Simulation summary

Crystal, Case, Method, Remark, "Number of contacts from film Hf to electrode W, normalized by interface area [per nm²]", Smallest interatomic separation between film-side Hf and electrode-side W [Å], Average Hf(film)–W(electrode) contact distance [Å]
short-circuited TiN(111)/Hf₀.₅Zr₀.₅O₂(001)/TiN(111) capacitor with a polar Pca2_1 film and Ti-terminated electrodes, "8 cation planes thick, ordered alloy, rock-salt TiN strained to fit the film, abrupt single-domain model, polarization counted from cubic fluorite, with W in place of the metal of the electrode's first plane at its top interface, polarized toward the top interface, at the interface that the polarization points toward", r2SCAN+rVV10, not checked against measurements, 12.6, 2.84, 3.21
"W/o-Hf₀.₅Zr₀.₅O₂/W stack in short circuit ((001)-oriented Pca2_1 film, (110)-oriented metal)", "8 cation planes thick, ordered alloy, bcc W strained to fit the film, single domain, polarization counted from cubic fluorite, with Sn in place of all the outermost cations at its top interface, polarized toward the top interface, at the interface that the polarization points away from", r2SCAN+rVV10, not checked against measurements; an interface reacted, 13.9, 2.95, 3.49